Simulation summary

We ran HSE06 on r²SCAN geometries on an In atom (bonded to 5 O; 3.88 Å from the defect) at interstitial H (charge -1; as H on metal; nearest metals Ga at 1.6 Å, Zn at 1.8 Å, Ga at 2.9 Å, In at 3.0 Å and Ga at 3.2 Å) in a-InGaZnO4 (remark: such values missed their lab check, which had only other elements; a learned potential made the glass; usually not the lowest form at this charge) and found that its indium-115 quadrupolar coupling C_Q is 283 MHz.